rSCAN predicts that SiGe$_{3}$C (Imm2) (remark: doubtful: it includes the strain energy of another functional's geometry) has an energy of formation of 0.37 eV per atom.
MS-PBEl gives SrCaPt$_{4}$Sb$_{4}$ (P4/nmm) (2:2 superlattice) (remark: doubtful: it includes the strain energy of another functional's geometry) an energy of formation of -0.79 eV per atom.
DFT (LDA) gives Ag2CuNi (Cmmm) (1 + 1 superlattice) (remark: doubtful: it includes the strain energy of another functional's geometry) an energy of formation of 0.14 eV per atom.
PET-OMAD-S (machine-learned potential) gives V$_{5}$Pd (P4/mmm) an energy of formation of -0.10 eV per atom.
PET-OMat-S (machine-learned potential) predicts that YCoFeSiGe (P-4m2) (1:1 superlattice) has an energy of formation of -0.66 eV per atom.
MS1 gives Zr$_{2}$Mn$_{2}$GaGeC$_{2}$ (P-6m2) (1:1 superlattice) (remark: doubtful: it includes the strain energy of another functional's geometry) an energy of formation of -0.35 eV per atom.
DFT-r2SCAN predicts that Cu₄Ge₂TeSSe₄ (Cm) (2/2 SL) has an energy of formation of -0.26 eV per atom.
SOGGA11 predicts that Lu$_{2}$SbAs (R-3m) (remark: doubtful: it includes the strain energy of another functional's geometry) has an energy of formation of -1.48 eV per atom.
DFT-HSE06 gives ScInTe2 (R3m) (remark: doubtful: it includes the strain energy of another functional's geometry) an energy of formation of -0.98 eV per atom.
optB88-vdW gives Ag$_{2}$SnAsSe$_{2}$S$_{2}$ (P1) (2:2 superlattice) (remark: doubtful: it includes the strain energy of another functional's geometry) an energy of formation of -0.23 eV per atom.
DFT-HSE06 gives Au4AgIn (Cmmm) an energy of formation of -0.11 eV per atom.
optPBE-vdW gives LuScMn$_{2}$Ru$_{2}$Si$_{2}$Ge$_{2}$ (P2) (2:2 superlattice) (remark: doubtful: it includes the strain energy of another functional's geometry) an energy of formation of -0.55 eV per atom.
DFT-r2SCAN gives TiAu2 (P6/mmm) an energy of formation of -0.34 eV per atom.
MACE-MPA-0 (machine-learned potential) predicts that Mn$_{2}$CoSn (F-43m) has an energy of formation of 0.03 eV per atom.
PET-OMat-S+D3(BJ) (machine-learned potential) gives Cs$_{2}$AuCuSe$_{2}$ (C2/m) an energy of formation of -0.68 eV per atom.
DFT-PBEsol predicts that CoPt2Al2 (Imm2) has an energy of formation of -0.51 eV per atom.
DFT (LDA) predicts that IrPtAl$_{2}$ (Fm-3m) (1:1 superlattice) (remark: doubtful: it includes the strain energy of another functional's geometry) has an energy of formation of -0.91 eV per atom.
DFT (LDA) gives Sc$_{4}$Hf$_{2}$TlIn (P4/mmm) (1:1 superlattice) (remark: doubtful: it includes the strain energy of another functional's geometry) an energy of formation of -0.21 eV per atom.
DFT-r2SCAN gives Sc$_{2}$GeS (R-3m) (remark: doubtful: it includes the strain energy of another functional's geometry) an energy of formation of -1.52 eV per atom.
DFT-r2SCAN predicts that MnCoFe$_{2}$ (P4/mmm) (3:3 superlattice) (remark: doubtful: it includes the strain energy of another functional's geometry) has an energy of formation of 0.03 eV per atom.
WC gives Pt$_{2}$SnGeO$_{2}$ (Pc) (1:1 superlattice) (remark: doubtful: it includes the strain energy of another functional's geometry) an energy of formation of -0.74 eV per atom.
MACE-MPA-0 (machine-learned potential) predicts that SmSc₂Pd₃ (P4/mmm, No. 123) has an energy of formation of -0.86 eV per atom.
DFT-r2SCAN predicts that LaPrFe$_{2}$Ge$_{6}$ (Pmn2$_{1}$) (2:2 superlattice) (remark: doubtful: it includes the strain energy of another functional's geometry) has an energy of formation of -0.45 eV per atom.
optB88-vdW predicts that LuAgTe$_{2}$ (P-3m1) (remark: doubtful: it includes the strain energy of another functional's geometry) has an energy of formation of -0.85 eV per atom.